Simulation summary

reaction Ru(Me-amd)(CO)* → Ru(Me-amd)* + CO* on Ru(10-15), Me-amd: N,N'-dimethylacetamidinate; RPBE//rev-vdW-DF2 (remark: this method puts whole depositions too far uphill); reaction energy with each species adsorbed separately 0.10 eV
bare Mo(110), reaction Ru(tmm)(CO)3 → C7H5O3Ru* + H* (by C-H scission; Ru(tmm)(CO)3 = tricarbonyl(trimethylenemethane)ruthenium) at a full inhibitor layer of bis(dimethylamino)dimethylsilane (bound by SiMe2(NMe2)2 → SiC6H17N2* + ½ H2; 2.0 per nm²), 1.54 nm² cell; rev-vdW-DF2//r2SCAN+rVV10 (remark: not checked against measurements; the inhibitors move aside, over an unknown barrier); reaction energy to the adsorbed products, relative to the separated reactants -0.64 eV